Simulation summary

| Compound | Method | Remark | Minimum energy thermochemically required for the reaction at 0 K [eV] |
|---|---|---|---|
| gas-phase ion-pair formation e⁻ + Sc(NMe2)2(OH) → Sc(NMe2)(OH)⁺ + NMe2⁻ + e⁻ | r2SCAN-D4//ωB97X-D3(BJ) | not checked against measurements | 8.57 |